DFT results

O5 Pd1 Zn4 (P4_2/mmc) | r2SCAN, harmonic | r2SCAN-calculated lowest optical vibrational frequency at Γ (minus sign for imaginary modes) 33 1/cm | r2SCAN wavenumber of the highest optical mode at Γ excluding the non-analytical term 616 1/cm | r2SCAN minimum phonon frequency ω_min over cell-doubling modes (< 0 if imaginary) 16 1/cm | softest unstable phonon frequency calculated with the r2SCAN functional (negative, or 0 if there is none) 0 1/cm | highest frequency in the r²SCAN phonon dispersion 616 1/cm | phonon DOS centroid (r2SCAN) 325 1/cm
Gd1 Lu1 O3 (R-3) | DFT-r2SCAN | K_0 150 GPa